| Formula | Symmetry | Case | Functional | Result |
|---|---|---|---|---|
| SnPd<sub>2</sub>Li(110) slab | Fm-3m | - | r²SCAN | γ<sub>surf</sub> 0.97 J/m^2 |
| SnSc<sub>2</sub>Sb | Cmcm | Zn at an interstitial site | r²SCAN | E<sub>b</sub> of one added Zn atom -0.63 eV; insertion voltage for a single Zn atom -0.31 V; volume occupied by a single inserted Zn atom 15.4 Å^3; change in total magnetization of the cell upon insertion of one Zn atom 0.00 μB |